Calculated properties

When the reaction aniline → C6H6N* + H* (by C-H scission) on bare Ta(110) (1.23 nm² cell) is calculated with r²SCAN+rVV10 (remark: not checked against measurements), the reaction energy to the adsorbed products relative to the separated reactants (annealed surface) is -4.60 eV. We ran r²SCAN+rVV10//rev-vdW-DF2 on *CH2N → *CH2 + *N over Rh(111) (remark: not checked against measurements; the slab's lower magnetic state isn't used) and found that its ΔEr (each adsorbed species calculated separately) is -0.13 eV. When CH3O_ads → HCHO_ads + H_ads on silicon-terminated Mo3Si(110) is calculated with r²SCAN+rVV10//rev-vdW-DF2 (remark: not checked against measurements), the ΔEr (each adsorbed species calculated separately) is 0.80 eV. When the etch step *ZrF4 + *O + HF(g) + H2O(g) → *ZrF4-F + *O-H + H2O(g) (HF splitting its H-F bond over ZrF4 and O, with H2O as the proton's relay) on fluorinated monoclinic ZrO2(-111), with 18.0 F per nm² (at a site with one Zr that starts bonded to O at 1.97, O at 1.99, O at 2.24, F at 2.02, F at 2.07, F at 2.16 and F at 2.36 Å, 1.33 nm² cell) is calculated with RPBE//r²SCAN+rVV10 (remark: not checked against measurements; an adsorbed atom ends beneath the surface; other bonds change too; the surface is metastable, as it has a lower form), the reaction energy ΔE at the most favourable site found (isolated reactants to isolated products) is 0.77 eV.